{"formula": "Ru2Al3", "sg": "I4/mmm, No. 139", "case": "chlorine trapped by the aluminum vacancy, the lowest of the inequivalent Al sites, Cl next to 4 Ru and 5 Al", "xc": "DFT-r2SCAN", "remark": "not checked against measurements", "binding energy E_b between the vacancy and the Cl interstitial (zero-point vibrations omitted, positive if binding is favourable) [eV]": 4.56, "ZPE-corrected binding energy of interstitial chlorine to the vacancy (positive for attraction) [eV]": 4.58}
{"formula": "TiAl3", "sg": "I4/mmm, No. 139", "case": "chlorine trapped by the aluminum vacancy, the lowest of the inequivalent Al sites, Cl next to 4 Ti and 8 Al", "xc": "DFT-r2SCAN", "remark": "not checked against measurements", "binding energy E_b between the vacancy and the Cl interstitial (zero-point vibrations omitted, positive if binding is favourable) [eV]": 4.93, "ZPE-corrected binding energy of interstitial chlorine to the vacancy (positive for attraction) [eV]": 4.95}
{"formula": "Ir", "sg": "Fm-3m, No. 225", "case": "Cl at a vacancy trap site, Cl next to 9 Ir", "xc": "r2SCAN+rVV10 on rescaled r2SCAN geometries", "remark": "not checked against measurements; the small cell strains the interstitial, raising its energy", "binding energy E_b between the vacancy and the Cl interstitial (zero-point vibrations omitted, positive if binding is favourable) [eV]": 5.74, "Cl–vacancy binding energy (relative to interstitial Cl, positive for attraction, with r2SCAN ZPE correction) [eV]": 5.80}
{"formula": "ScAl", "sg": "Pm-3m, No. 221", "case": "chlorine trapped by the aluminum vacancy, Cl next to 1 Al and 4 Sc", "xc": "r2SCAN+rVV10 on rescaled r2SCAN geometries", "remark": "not checked against measurements", "binding energy E_b between the vacancy and the Cl interstitial (zero-point vibrations omitted, positive if binding is favourable) [eV]": 2.13, "Cl–vacancy binding energy (relative to interstitial Cl, positive for attraction, with r2SCAN ZPE correction) [eV]": 2.14}
{"formula": "TaC", "sg": "Fm-3m", "case": "Cl trapped at a vacancy of Ta, Cl next to 5 Ta and 9 C, host C displaced off the lattice sites", "xc": "DFT-r2SCAN", "remark": "not checked against measurements; the small cell strains the interstitial, raising its energy", "binding energy E_b between the vacancy and the Cl interstitial (zero-point vibrations omitted, positive if binding is favourable) [eV]": 4.39, "ZPE-corrected binding energy of interstitial chlorine to the vacancy (positive for attraction) [eV]": 4.40}